Computed values

(101̄)-oriented Ac1 Pt1 Sn1 surface [P2₁/c] by r2SCAN+rVV10 → E_surf 0.88 J/m2
(0001)-oriented B2 K3 Nb3 O12 surface [P31m] by r2SCAN+rVV10 → E_surf 0.78 J/m2
(0001)-oriented Lu5 Rh3 surface [P6₃/mcm] by PBE → E_surf 1.01 J/m2
(101̄3)-oriented La1 P1 Pt1 surface [P6₃/mmc] by r2SCAN → E_surf 1.16 J/m2
(121)-oriented Ca2 Ge4 Mg4 Y1 surface [Immm] by r2SCAN → E_surf 0.73 J/m2
(111)-oriented CsCl-type LuRh surface by r2SCAN+rVV10 → E_surf 2.10 J/m2
rock-salt VH [Fm-3m], (211) surface by r2SCAN → E_surf 2.13 J/m2
RhH2 [Fm-3m], (331) surface by r2SCAN+rVV10 → E_surf 1.29 J/m2
Rb2Zn3O4 [Ibam], (001) surface, another cut by r2SCAN+rVV10 (remark: may be polar) → E_surf 1.71 J/m2
La2Ru2Al [C2/c], (111) surface by r2SCAN (remark: perhaps lowered by a distortion) → E_surf 1.12 J/m2
(001)-oriented Cd1 Ga5 Te6 surface [Cm] by r2SCAN → E_surf 0.05 J/m2
(101̄1)-oriented hR24-WB₃ surface [R3̄m] by r2SCAN → E_surf 2.89 J/m2